Computed values

At the r2SCAN+D3(BJ) level, a sheet of Sb2S3 (space group P-1) (2 layers) shows an ionisation energy of 5.72 eV.

According to PBEsol, a (001) film of BiF2Cl (about 14 Å thick (on the ordered crystal's own axes), with H for the outermost F) has an ionisation energy of 5.81 eV.

At the r2SCAN level, BiY2SbO8(010) (space group Cmmm) (10.8 Å film) shows an ionisation energy of 7.13 eV.

According to EV93, YLaO4(010) (space group Cm) (4.0 Å film) has an ionisation energy of 3.97 eV.

At the HSE06 level, AuAsO3(100) (space group C2/m) (9.7 Å film) shows an ionisation energy of 6.22 eV.

According to r2SCAN+rVV10, a sheet of ZrSSe (space group P2/m) (2 layers) has an ionisation energy of 6.22 eV.

At the SOGGA level, a sheet of ZnSn2O3 (space group Pmmn) (2 layers) shows an ionisation energy of 4.38 eV.

According to HSE03, CoMgO3(0001) (space group R-3) (9.0 Å film) has an ionisation energy of 8.95 eV.

At the LDA level, Pd6Ba2SiAs(10-10) (space group R-3m) (7.7 Å film) shows an ionisation energy of 3.50 eV.

At the AM05 level, chalcopyrite SnZnN2(110) (8.4 Å film) shows an ionisation energy of 5.20 eV.

According to r2SCAN+rVV10, a sheet of Sn4Ge4Se5Te3 (space group Pm) (1 layer) (remark: doubtful) has an ionisation energy of 4.24 eV.

At the PBEsol+D3(BJ) level, a (110) film of BiCuCa (about 9 Å thick, with Mg for the outermost Ca) shows an ionisation energy of 3.95 eV.